Calculated properties

| Formula | Case | Functional | Remark | Result |
|---|---|---|---|---|
| COH adsorbed on the Cu(111) surface | - | rev-vdW-DF2 | this method missed its lab check | formation energy E_f with respect to gaseous CH₄, H₂O and H₂ 2.81 eV |
| N on O's site in amorphous In-Ga-Zn oxide (In:Ga:Zn = 1:2:1) | at an O site originally bonded to Ga at 1.85 Å, Ga at 1.86 Å, In at 2.22 Å, Fermi level at the conduction band minimum, against ½N2 and ½O2 | HISS | a learned potential made the glass; not checked against measurements, and a related check on crystals missed; one site in one model; includes a lasting rearrangement of the glass | formation energy in charge state +1 6.44 eV; formation energy in charge state -1 3.50 eV |
| one F atom replacing one O atom in amorphous In-Ga-Zn oxide (In:Ga:Zn atomic ratio 4:1:1) | at an O site originally bonded to Ga at 1.85 Å, Ga at 1.87 Å, In at 2.13 Å, Fermi level at the conduction band minimum, against ½F2 and ½O2 | DFT-r2SCAN | a learned potential made the glass; not checked against measurements; one site in one model; in a larger cell the conduction band may take its electrons; includes a lasting rearrangement of the glass | formation energy in charge state -1 2.62 eV |
| P2 on Si-terminated CoSi₂(111) | - | RPBE//rev-vdW-DF2 | the same calculation in rev-vdW-DF2 missed its lab check; some starts fell apart, so it may be short-lived | reaction energy of formation from gaseous PH₃ and gaseous H₂ -0.93 eV |
| F on O's site in amorphous In-Ga oxide (In:Ga = 1:5) | at an O site originally bonded to Ga at 1.80 Å, Ga at 1.85 Å, Ga at 1.95 Å, Fermi level at the conduction band minimum, against ½F2 and ½O2 | DFT-HSE06 | a learned potential made the glass; not checked against measurements; one site in one model | formation energy in charge state +1 0.06 eV; formation energy in charge state -1 0.24 eV |
| Co(PF₂)(PF₃)* on Al/Co-terminated CoAl(110) | - | optB88-vdW//rev-vdW-DF2 | the same calculation in rev-vdW-DF2 missed its lab check; some starts fell apart, so it may be short-lived | formation energy (reference phases: Co(s), HF(g), PH₃(g), H₂(g)) -4.82 eV |
| CH₃C(CH)(CH₃)NH₂ adsorbed on the Rh(111) surface | - | optB88-vdW//rev-vdW-DF2 | the same calculation in rev-vdW-DF2 missed its lab check | formation energy E_f with respect to gaseous CH₄, NH₃ and H₂ 1.93 eV |
| SiBr3 adsorbed on Si-terminated C54-TiSi2(111) | - | RPBE//rev-vdW-DF2 | the same calculation in rev-vdW-DF2 missed its lab check | formation energy E_f with respect to gaseous HBr, SiH₄ and H₂ -2.14 eV |